baddeleyite (ZrO2), Ga_Zr-Sr_Zr pair, charge -3, atom: Sr with 7 O at 2.30 to 2.54 Å, part of the defect / HSE06 ΔSCF on r2SCAN geometries (remark: such values missed their lab check, which had only other elements) / Sr 3d binding energy minus that of strontium substituting for zirconium in charge state -2: 0.15 eV
monoclinic HfO2, Sr_Hf-Cu_i pair, charge +1, atom: Sr with 7 O at 2.27 to 2.49 Å, part of the defect / PBEsol ΔSCF on r2SCAN geometries (remark: such values missed their lab check, which had only other elements) / Sr 3d binding energy minus that of strontium substituting for hafnium in charge state -2: 0.73 eV
hexagonal La2O3, Sr_La-Va_O pair, charge -1, on the O site with 6 La at 2.73 Å, atom: Sr with 6 O at 2.42 to 2.88 Å, part of the defect / PBEsol ΔSCF on r2SCAN geometries (remark: such values missed their lab check, which had only other elements) / Sr 3d binding energy minus that of strontium substituting for lanthanum in charge state -1: -0.35 eV
HfZrO4 (Pc), C_O-Sr_Hf pair, polar orthorhombic phase, Hf and Zr in alternate (001) planes, charge -2, on the O site with 2 Hf at 2.12 to 2.24 Å and 2 Zr at 2.15 to 2.26 Å, atom: Sr with 7 O at 2.32 to 2.89 Å and 1 C at 2.54 Å, part of the defect / HSE06 ΔSCF on r2SCAN geometries (remark: such values missed their lab check, which had only other elements) / Sr 3d binding energy minus that of strontium substituting for hafnium in charge state -2: 0.23 eV